Crystal  Symmetry  Case  Functional  Remark  Result
CoSiTi  P-62m  +1.5% uniaxial strain along [0001], other dimensions held  PET-OMat-S (machine-learned potential)  -  strain energy 2.258 meV atom⁻¹; uniaxial stress (+ tensile, − compressive) 3.714 GPa
Mo2PtAg  Pmm2  -1.2% uniaxial strain along [010]  PET-OMat-S (machine-learned potential)  -  strain energy 2.128 meV atom⁻¹; uniaxial stress (+ tensile, − compressive) -3.625 GPa
CdO6Sn2Zn  R3  -1.5% uniaxial strain along [11-20], other dimensions held  r2SCAN  doubtful  strain energy 2.774 meV atom⁻¹
GaLiMo2O8  P-1  -2.4% biaxial strain in the (010) plane  PET-MAD-S 1.6 (machine-learned potential)  -  strain energy 4.747 meV atom⁻¹; average in-plane stress (σ_xx + σ_yy)/2 (tensile > 0) -2.469 GPa